CdZnO2 (No. 156) / PBEsol / lattice parameter a 3.385 angstrom / c lattice constant 16.87 angstrom / D_calc 6.242 g/cc / mean NN distance 2.048 angstrom